DFT results

Crystal & Symmetry & System & Method & Remark & Result \\
\hline
Bi$_{2}$SrO$_{4}$ & C2/m, no. 12 & Br substituting for O (site 3 of 4), 1/16 substitution & DFT (LDA) & doubtful: it includes the strain energy of another functional's geometry & energy of substitution 2.5 eV \\
SnAuMg$_{4}$ & R$\bar{3}$m, no. 166 & neutral Au self-interstitial, 24 atoms per supercell, pure elements as reference & DFT-r2SCAN & - & formation enthalpy -0.7 eV \\